First-principles data

* Hg3MoO2F4 in C2, spin polarization neglected: r2SCAN+rVV10 density 7.96 g/cm³, cohesive energy 3.54 eV atom⁻¹
* sodium tetrathioarsenate (Na3AsS4) in Pmn2_1: r2SCAN meta-GGA density 2.36 g/cm³, cohesive energy 3.14 eV atom⁻¹
* MgCoAs in P4/nmm: r2SCAN meta-GGA density 5.71 g/cm³, formation energy with respect to competing phases 104 meV/atom, cohesive energy 3.49 eV atom⁻¹, DOS at E_F 0.43 per eV per atom
* Cs2LiAlF6 in P-3m1: r2SCAN+rVV10 density 4.30 g/cm³, formation energy with respect to competing phases -12 meV/atom, cohesive energy 4.73 eV atom⁻¹
* GeIBr in Pnma: r2SCAN+rVV10 density 4.77 g/cm³, cohesive energy 2.74 eV atom⁻¹
* Mg3Ag12Hg3Ga2 in R32: r2SCAN meta-GGA density 9.60 g/cm³, formation energy with respect to competing phases 34 meV/atom, cohesive energy 2.38 eV atom⁻¹, DOS at E_F 0.20 per eV per atom
* HfNbCAs in P-3m1: r2SCAN meta-GGA density 9.91 g/cm³, formation energy with respect to competing phases -8 meV/atom, cohesive energy 6.78 eV atom⁻¹, DOS at E_F 0.16 per eV per atom
* MgSc3O4 in Pm-3m: r2SCAN meta-GGA density 4.31 g/cm³, formation energy with respect to competing phases 245 meV/atom, cohesive energy 6.12 eV atom⁻¹, DOS at E_F 0.31 per eV per atom